formula & symmetry & case & theory & remark & volume [Å³ per atom] \\
\hline
CaLa$_2$Cd$_3$ & P4/mmm, no. 123 & - & SevenNet-0 (machine-learned potential) & - & 30.1 \\
RhAg & Pm-3m, no. 221 & - & HSE12 & - & 15.7 \\
Pb$_2$HgSnS$_4$ & Pmm2, no. 25 & - & DFT (PBEsol) & - & 23.8 \\
TiNH & F-43m, no. 216 & - & rev-vdW-DF2 & - & 8.4 \\
ordered Al$_{0.25}$In$_{0.75}$N & P-43m, no. 215 & - & DFT (PBEsol) & - & 14.1 \\
Fe$_5$Al$_2$ & R-3m, no. 166 & - & SevenNet-0 (machine-learned potential) & - & 12.0 \\
SnZnTe2 & P3m1 & - & r2SCAN+rVV10 & - & 33.2 \\
TaCu$_3$ & Fm-3m, no. 225 & - & EAM (force field) & - & 13.1 \\
La$_3$MnN & P4/mmm, no. 123 & - & HSE06 hybrid DFT & doubtful & 26.1 \\
MgB2GeN4 & I-42m & - & PET-OMat-S (machine-learned potential) & - & 8.7 \\
Ti$_2$ZnN MAX phase & - & -1% (0001) biaxial strain & r2SCAN meta-GGA & - & 12.8 \\
CsCO3 & R-3c & - & r2SCAN meta-GGA & - & 23.6 \\
Cd$_3$Hg$_3$Se$_5$Te & P3m1, no. 156 & - & r2SCAN meta-GGA & - & 30.2 \\
Cs$_2$K$_3$NaH$_4$Cl$_2$ & C2, no. 5 & - & r2SCAN meta-GGA & - & 30.5 \\
CaRuAl$_2$ & P4/mmm, no. 123 & - & optB88-vdW & - & 18.2 \\
MgYNO & P4/mmm, no. 123 & - & HSE06 hybrid DFT & - & 12.6 \\